First-principles data

Q: What does HSE06 give for the (010) surface of HfMnO4 (space group P2/c) (film 15.4 angstroms in thickness) (remark: not the ground state)?
A: The average distance from each atom to its closest neighbor is 1.879 angstrom, the z_max − z_min of the slab's atomic positions is 14.61 angstrom and the smallest interatomic separation is 1.797 angstrom.

Q: What does r²SCAN give for the (11-20) surface of Mg2Cd3S5 (space group R-3m) (5.6 Å film)?
A: The average distance from each atom to its closest neighbor is 2.594 angstrom, the z_max − z_min of the slab's atomic positions is 3.816 angstrom and the smallest interatomic separation is 2.457 angstrom.

Q: What does GGA-PBEsol give for the (100) surface of KLiZnTe2 (space group C2/m) (6.0 Å film)?
A: The average distance from each atom to its closest neighbor is 2.810 angstrom, the z_max − z_min of the slab's atomic positions is 4.514 angstrom and the smallest interatomic separation is 2.639 angstrom.

Q: What does r²SCAN give for the (11-20) surface of Ni2Sn (space group P63/mmc) (film 8.5 angstroms in thickness)?
A: The average distance from each atom to its closest neighbor is 2.510 angstrom, the z_max − z_min of the slab's atomic positions is 6.844 angstrom and the smallest interatomic separation is 2.420 angstrom.